Calculated properties

| compound | space group | case | lab value | functional | remark | result |
|---|---|---|---|---|---|---|
| Sr<sub>2</sub>SiN<sub>2</sub>Cl<sub>2</sub> | C2/m | - | - | SevenNet-0 (machine-learned potential) | - | lowest optical-branch frequency at the BZ center (negative for an imaginary mode) -70.60 1/cm |
| PtSn<sub>2</sub>S<sub>5</sub>Se | Cm | - | - | SevenNet-0+D3(BJ) (machine-learned potential) | - | lowest optical-branch frequency at the BZ center (negative for an imaginary mode) 49.90 1/cm |
| Pt<sub>2</sub>PdNiSi<sub>4</sub> (platinum palladium nickel silicide) | Pm | - | - | MACE-MPA-0 (machine-learned potential) | - | lowest optical-branch frequency at the BZ center (negative for an imaginary mode) 56.31 1/cm |
| ZnCdFe<sub>4</sub>O<sub>8</sub> (zinc cadmium iron oxide) | F-43m | - | - | MACE-MPA-0 (machine-learned potential) | not the ground state | lowest optical-branch frequency at the BZ center (negative for an imaginary mode) 124.2 1/cm |
| GaInPAs | P3m1 | at 2 GPa | - | PET-OMAD-S (machine-learned potential) | - | lowest optical-branch frequency at the BZ center (negative for an imaginary mode) 45.39 1/cm |
| CdHgSe2 | P-4m2 | on the lattice of CdHgS2 | - | PBEsol | - | lowest optical-branch frequency at the BZ center (negative for an imaginary mode) -32.65 1/cm |
| zinc silicon nitride (ZnSiN<sub>2</sub>) | R-3m | -1% (0001) biaxial strain | ZnSiN2 (Pna21): refractive index 2.18 (film, at 676.4 nm, in the basal plane, TM guided mode, assumed to be n_y) | PBE | - | lowest optical-branch frequency at the BZ center (negative for an imaginary mode) 83.29 1/cm; average ε<sub>∞</sub> 6.820; isotropically averaged refractive index n(λ → ∞) 2.612; double refraction (n<sub>e</sub> − n<sub>o</sub>) 0.221 |
| InNbO4 | Cmmm | - | - | PBEsol | - | lowest optical-branch frequency at the BZ center (negative for an imaginary mode) -88.82 1/cm |